Computed values

1. gaseous MoF5(SMe)⁻, doublet, anion of: pentafluoro(methanethiolato)molybdenum: ωB97X-D3(BJ) shortest Mo–F bond length (central atom to ligand) 1.877 Å, longest centre–ligand distance r_max(Mo–F) 1.925 Å, Mo–S separation 2.349 Å, minimum bond angle θ(F–Mo–F) 89 °, maximum bond angle θ(F-Mo-F) 178 °, smallest F–Mo–S valence angle 90 °
2. gaseous MoF5(OEt): PBE0-D3(BJ) shortest Mo-F distance, centre to ligand 1.834 Å, maximum centre–ligand Mo–F bond distance 1.853 Å, Mo-O internuclear separation (center-ligand) 1.793 Å, central Mo atomic charge from intrinsic atomic orbitals 2.25 e, q(Mo) of the central atom from Bader analysis 3.22 e
3. gaseous MoF5(OiPr): PBE0-D3(BJ) shortest Mo-F distance, centre to ligand 1.838 Å, maximum centre–ligand Mo–F bond distance 1.854 Å, Mo-O internuclear separation (center-ligand) 1.789 Å, central Mo atomic charge from intrinsic atomic orbitals 2.24 e, q(Mo) of the central atom from Bader analysis 3.21 e
4. gaseous MoF5(NiPr2): PBE0-D3(BJ) shortest Mo-F distance, centre to ligand 1.849 Å, maximum centre–ligand Mo–F bond distance 1.864 Å, Mo-N internuclear separation (center-ligand) 1.909 Å, central Mo atomic charge from intrinsic atomic orbitals 2.17 e, q(Mo) of the central atom from Bader analysis 3.09 e
5. gaseous MoF2(OH)3: PBE0-D3(BJ) shortest Mo-F distance, centre to ligand 1.817 Å, maximum centre–ligand Mo–F bond distance 1.917 Å, shortest Mo-O distance, centre to ligand 1.859 Å, maximum centre–ligand Mo–O bond distance 1.872 Å, central Mo atomic charge from intrinsic atomic orbitals 1.95 e, q(Mo) of the central atom from Bader analysis 2.71 e
6. gaseous MoF5(NH2), name: amidopentafluoromolybdenum: ωB97X-D3(BJ) shortest Mo–F bond length (central atom to ligand) 1.835 Å, longest centre–ligand distance r_max(Mo–F) 1.852 Å, Mo–N separation 1.906 Å, minimum bond angle θ(F–Mo–F) 84 °, maximum bond angle θ(F-Mo-F) 163 °, smallest F–Mo–N valence angle 79 °
7. gaseous MoF5(OtBu): PBE0-D3(BJ) shortest Mo-F distance, centre to ligand 1.840 Å, maximum centre–ligand Mo–F bond distance 1.850 Å, Mo-O internuclear separation (center-ligand) 1.779 Å, central Mo atomic charge from intrinsic atomic orbitals 2.24 e, q(Mo) of the central atom from Bader analysis 3.22 e
8. gaseous MoF5⁻, triplet, anion of: molybdenum pentafluoride: ωB97X-D3(BJ) shortest Mo–F bond length (central atom to ligand) 1.871 Å, longest centre–ligand distance r_max(Mo–F) 1.979 Å, minimum bond angle θ(F–Mo–F) 90 °, maximum bond angle θ(F-Mo-F) 180 °
9. gaseous MoF5Cl⁺, doublet, cation of: chloropentafluoromolybdenum: ωB97X-D3(BJ) shortest Mo–F bond length (central atom to ligand) 1.752 Å, longest centre–ligand distance r_max(Mo–F) 1.786 Å, Mo–Cl separation 2.703 Å, smallest Cl–Mo–F valence angle 77 °, maximum Cl-Mo-F angle 180 °, minimum bond angle θ(F–Mo–F) 88 °
10. gaseous MoF5, name: molybdenum pentafluoride: ωB97X-D3(BJ) shortest Mo–F bond length (central atom to ligand) 1.790 Å, longest centre–ligand distance r_max(Mo–F) 1.865 Å, minimum bond angle θ(F–Mo–F) 90 °, maximum bond angle θ(F-Mo-F) 179 °